First-principles data

| Formula | Case | Functional | Remark | Result |
|---|---|---|---|---|
| thermal atomic layer deposition of Mo on Mo(110) using MoCl4, NH3 and H2, pulsed in that order | doses: 10 Pa for 2 s then 100 Pa for 10 s then 100 Pa for 10 s, with 5 s purges | a mean-field microkinetic model on r2SCAN+rVV10//rev-vdW-DF2 (worse than guessing on published processes) | this model missed its lab check; no growth of Mo, with solid MoN favoured; that may be false, as this functional puts deposition too far uphill | net per-cycle Mo growth at 100 °C 0.00 atoms/nm²; net per-cycle Mo growth at 200 °C 0.00 atoms/nm²; net per-cycle Mo growth at 300 °C 0.00 atoms/nm² |
| a-Al2O3 slab with 7.2 surface OH per nm² | WCl5 adsorbed on a full inhibitor layer of acetylacetone (enol) (bound by Hacac + OH* → C5H7O2* + H2O; 3.6 per nm²), 1.11 nm² cell | transition-state theory on r2SCAN+rVV10 | not checked against measurements; one patch of a glass that a learned potential made; the slab has a lower form; with estimated vibrations | kB T² d ln k_des/dT for molecular desorption at 400 °C 0.53 eV; log10(ν_des / s⁻¹) for desorption of the intact molecule at 400 °C 16.7; common logarithm of k_des in s⁻¹ for the molecularly adsorbed species leaving intact at 250 °C 11.6; common logarithm of k_des in s⁻¹ for the molecularly adsorbed species leaving intact at 400 °C 12.7 |
| otherwise H-terminated Si(001)-2×1 | band of the antisymmetric B-H stretch of BH2 bonded to Ge and Si (one mode per cell) at the reacting site after the step BH3(g) → BH2* + H* (at the two atoms of one dimer (bare Si and bare Ge)), 2.4 nm² cell | r2SCAN+rVV10 | not checked against measurements; this method's intensities are noisy on Si and Ge, and weak ones by twofold or more; the product may have lower forms | IIR per cell (E ⊥ surface) 0.0 km/mol |
| (101) surface of α-cristobalite SiO2 bearing 2.4 trimethylsiloxy and 2.4 OH groups per nm² | etch step (*O)Si(CH3)3 + H2O(g) → (*O)Si(CH3)2(OH) + CH4(g) (H2O replacing CH3), 1.63 nm² cell | transition-state theory on r2SCAN+rVV10 | this method missed its lab check on barriers | log10 of the rate of passing over the activation barrier in s⁻¹ per available site, gas reactant at 1 Torr, 250 °C -12.4; log10 of the rate of passing over the activation barrier in s⁻¹ per available site, gas reactant at 1 Torr, 600 °C -6.6; log10 k_ads→TS (s⁻¹) at 25 °C, adsorbed state as reactant -24.7; log10 k_ads→TS (s⁻¹) at 250 °C, adsorbed state as reactant -8.7; log10 k_ads→TS (s⁻¹) at 600 °C, adsorbed state as reactant -0.2 |